- TaWNb2P4 (Fmm2): DFT-r2SCAN resistivity at 300 K 20.2 μΩ cm
- tetragonal Ba2 Cl2 Mg1 S2 (I4/mmm, #139): PBEsol+D3(BJ) formation energy -2.24 eV per atom
- orthorhombic Pd1 Pt1 (Pmmn, #59): PET-OMAD-S (machine-learned potential) shear modulus (Hill average) 47.70 GPa, Young's modulus (Hill average) 134.1 GPa, Poisson's ratio (Hill average) 0.406, longitudinal speed of sound in a polycrystal 4.202 km/s, transverse speed of sound in a polycrystal 1.675 km/s, elastic Debye temperature 230.5 K
- trigonal Al3 As1 N1 P1 (P3m1, #156): PET-OMAD-S (machine-learned potential) (remark: without LO-TO splitting) highest zone-center phonon frequency 673 cm⁻¹